Simulation summary

[r²SCAN] Li2MgSi (space group P-43m): bulk modulus B = 47 GPa
[r²SCAN] LaMoO4 (space group P2_1/c): bulk modulus B = 50 GPa